DFT results

1. Ru(0001), with a quarter layer of O in hcp hollows (2×2), reaction Ru(EtCp)2 → C14H17Ru* + H* (by C-H scission, with the H going to the surface's O; Ru(EtCp)2 = bis(ethylcyclopentadienyl)ruthenium) at a full inhibitor layer of (dimethylamino)trimethylsilane (bound by SiMe3(NMe2) → SiC3H9* + C2H6N*; 1.1 per nm²), 1.76 nm² cell: rev-vdW-DF2//r2SCAN+rVV10 (remark: not checked against measurements; from a constrained structure, not a true saddle; the inhibitors move aside, over an unknown barrier) E_TS relative to the separated reactants 1.52 eV, transition-state energy relative to the adsorbed state 2.35 eV, ΔE‡ shift of the TS level by the inhibitor (inhibited − uninhibited, best site on each) 2.09 eV